Fr2Tl3InCl6 [Amm2] by r²SCAN (remark: doubtful: the cell and its end members may not have kept one structure) → mixing enthalpy with respect to I4/mmm FrTl2Cl3 and I4/mmm FrIn2Cl3 -5.487 meV per atom